{"compound": "D019 Mg3Sn", "method": "DFT (PBE)", "volume [Å3/atom]": 23}
{"compound": "Cu3PdSi2Zr3", "space_group": "P-62m, no. 189", "method": "DFT (PBEsol)", "volume [Å3/atom]": 16}
{"compound": "ordered Cs0.5K1.5Se0.5S2.5", "space_group": "Cm, no. 8", "method": "DFT (PBEsol)", "volume [Å3/atom]": 28}
{"compound": "Si5C3", "space_group": "P-43m", "method": "DFT (PBEsol)", "volume [Å3/atom]": 13}